First-principles data

transition-state theory on HSE06-D3(BJ)//r2SCAN+rVV10 gives the reaction O-Hf(NEtMe)3* + N2H4 → O-Hf(NEtMe)2(NHNH2)* + HNEtMe (co-reactant's ligand exchange; following O-H* + Hf(NEtMe)4 → O-Hf(NEtMe)3* + HNEtMe; the grafted Hf is bonded to one O and one OH of the surface) on α-cristobalite SiO₂(101) with 4.9 single Si-OH groups per nm² (1.63 nm² cell) (remark: r2SCAN+rVV10 missed its lab check on barriers; a barrierless path may exist; a higher saddle may lie on the way; a lower path may exist) a log10 of the rate constant in s⁻¹ from the adsorbed state at 400 °C of 3.3.